Calculated properties

We ran PET-OMat-S (machine-learned potential) on YAuGa in P63/mmc (remark: without LO-TO splitting) and found that its ω_max(Γ) is 191 1/cm.
When fluorite-type SrCl2 in Fm-3m (-1% biaxial strain in the (110) plane) is calculated with PBE+D3(BJ), the strain energy per atom is 1.056 meV per atom and the average in-plane stress (σ_xx + σ_yy)/2 (tensile > 0) is -0.566 GPa.
When SiGe in P-3m1 (+1.2% uniaxial strain along [0001]) is calculated with rSCAN, the strain energy per atom is 1.867 meV per atom and the σ_uniaxial (tensile > 0) is 2.303 GPa.
When ordered AlP0.5Sb0.5 in P-4m2 (+0.75% uniaxial strain parallel to [001]) is calculated with PBEsol on HSE06 bands + SOC (remark: doubtful), the electron mobility averaged over all directions at room temperature is 641.8 cm2/V·s, the longitudinal electron mobility (parallel to stress, 300 K) is 895.0 cm2/V·s, the μ_n (⊥ stress, avg., 300 K) is 515.1 cm2/V·s, the p-type carrier mobility at room temperature (orientational average) is 660.8 cm2/V·s and the longitudinal hole mobility μ_h (along the stress, T = 300 K) is 439.2 cm2/V·s.